Calculated properties

* CaCN₂ (112̄0) [R3̄m]/GdVO₄ (100) [I4₁/amd] heterostructure: r²SCAN+rVV10 with HSE06 band edges (remark: 4f levels left out) valence offset (film less substrate) 2.54 eV, conduction offset (film less substrate) 2.93 eV
* ZnTe (100) [F4̄3m]/InAs (100) [F4̄3m] heterostructure, coincidence cell 3: HSE06 hybrid DFT valence offset (film less substrate) 0.18 eV
* SrZn₂As₂ (101̄1) [P3̄m1]/CaSe (100) [Fm3̄m] heterostructure: r²SCAN+rVV10 with HSE06 band edges valence offset (film less substrate) 1.53 eV, conduction offset (film less substrate) -0.22 eV
* I4/mmm Ba2SnO4(001) on P-43n Ag3PO4(100): r²SCAN+rVV10 with HSE06 band edges valence offset (film less substrate) -0.48 eV, conduction offset (film less substrate) 2.17 eV
* Cu₂O (110) [Pn3̄m]/SnF₄ (001) [I4/mmm] heterostructure: r²SCAN+rVV10 with HSE06 band edges valence offset (film less substrate) 4.78 eV, conduction offset (film less substrate) 1.19 eV
* AlGaAs₂ (100) [P4̄m2] [zincblende (110)]/Si (110) [Fd3̄m] heterostructure, coincidence cell 2: r²SCAN+rVV10 (remark: not checked against measurements) valence offset (film less substrate) -0.23 eV, conduction offset (film less substrate) 0.39 eV
* CsN₃ (100) [I4/mcm]/BaSe (100) [Fm3̄m] heterostructure: r²SCAN+rVV10 with HSE06 band edges valence offset (film less substrate) -1.82 eV, conduction offset (film less substrate) 0.91 eV
* ZnSnP₂ (100) [I4̄2d]/ZnS (100) [F4̄3m] heterostructure, coincidence cell 2: HSE06 hybrid DFT (remark: not checked against measurements) valence offset (film less substrate) 1.64 eV, conduction offset (film less substrate) -0.04 eV
* ZnSnP₂ (110) [I4̄2d]/AlP (110) [F4̄3m] heterostructure: r²SCAN+rVV10 (remark: not checked against measurements) valence offset (film less substrate) 0.72 eV, conduction offset (film less substrate) 0.13 eV
* CuAlSe₂ (110) [I4̄2d]/K₂PdCl₆ (110) [Fm3̄m] heterostructure: r²SCAN+rVV10 with HSE06 band edges valence offset (film less substrate) 1.15 eV, conduction offset (film less substrate) 1.32 eV
* HfS₂ (0001) [P3̄m1]/SnO (001) [P4/nmm] heterostructure: r²SCAN+rVV10 with HSE06 band edges valence offset (film less substrate) -1.65 eV, conduction offset (film less substrate) -0.04 eV
* BaNiO₃ (112̄0) [P6₃/mmc]/B (011̄2) [R3̄m] heterostructure: r²SCAN+rVV10 with HSE06 band edges valence offset (film less substrate) -2.54 eV, conduction offset (film less substrate) -1.40 eV
* HgCdTe₂ (112) [P4̄m2] [zincblende (110)]/CdZnTe₂ (112) [P4̄m2] [zincblende (110)] heterostructure, coincidence cell 4: r²SCAN+rVV10 (remark: not checked against measurements) valence offset (film less substrate) 0.13 eV, conduction offset (film less substrate) -0.93 eV
* P42/mnm MgF2(100) on Pnma TlF3(010): r²SCAN+rVV10 with HSE06 band edges valence offset (film less substrate) -0.27 eV, conduction offset (film less substrate) 6.12 eV
* LaAlO₃ (110) [Pm3̄m]/La₂Si₂O₇ (011) [P2₁/c] heterostructure: r²SCAN+rVV10 with HSE06 band edges valence offset (film less substrate) 0.06 eV, conduction offset (film less substrate) -2.02 eV
* P63/mmc InGaO3(11-20) on I4/mmm Ba3In2O6(001): r²SCAN+rVV10 with HSE06 band edges valence offset (film less substrate) 0.16 eV, conduction offset (film less substrate) 1.34 eV
* Sb₂Se₃ (100) [Pnma]/SrZnF₄ (001) [I4₁/a] heterostructure: r²SCAN+rVV10 with HSE06 band edges valence offset (film less substrate) 4.26 eV, conduction offset (film less substrate) -2.05 eV
* ZnSe (100) [F4̄3m]/Ga₂AsP (001) [P4̄m2] [zincblende (100)] heterostructure, coincidence cell 4: r²SCAN+rVV10 (remark: not checked against measurements) valence offset (film less substrate) -0.30 eV, conduction offset (film less substrate) 0.09 eV
* BeS (110) [F4̄3m]/BAs (110) [F4̄3m] heterostructure: r²SCAN+rVV10 with HSE06 band edges valence offset (film less substrate) -2.59 eV
* InP (110) [F4̄3m]/BeTe (110) [F4̄3m] heterostructure: r²SCAN+rVV10 valence offset (film less substrate) -0.19 eV
* ZnTe (110) [F4̄3m]/InGaAs₂ (100) [P4̄m2] [zincblende (110)] heterostructure: r²SCAN+rVV10 (remark: not checked against measurements) valence offset (film less substrate) -0.11 eV, conduction offset (film less substrate) 1.23 eV
* BN (0001) [P6₃/mmc]/LiNbO₂ (0001) [P6₃/mmc] heterostructure: r²SCAN+rVV10 with HSE06 band edges valence offset (film less substrate) -5.08 eV, conduction offset (film less substrate) -1.92 eV
* BN (0001) [P6₃/mmc]/CaF₂ (111) [Fm3̄m] heterostructure: r²SCAN+rVV10 with HSE06 band edges valence offset (film less substrate) 2.73 eV, conduction offset (film less substrate) -1.24 eV
* I-42d CuAlTe2(110) on I-42d CuInSe2(110), fit 3: r²SCAN+rVV10 (remark: this method missed its lab check) valence offset (film less substrate) 0.11 eV, conduction offset (film less substrate) 1.66 eV